{"compound": "a-InGaZnO4 at a low density of 5.53 g/cm³", "system": "O atom (bonded to 3 In and 1 Zn; to 2 In and 1 Zn without the defect; 3.01 Å from the defect) at an O vacancy holding two H (charge 0; as two H on metals; the missing O was bonded to 1 In, 1 Ga and 1 Zn; nearest metals Zn at 2.6 Å, In at 2.6 Å, Ga at 2.7 Å, Zn at 2.9 Å and Zn at 3.2 Å)", "method": "LAK on r²SCAN geometries", "remark": "such values missed their lab check; a learned potential made the glass", "¹⁷O quadrupole coupling C_Q (eQV_zz/h) [MHz]": -3.02}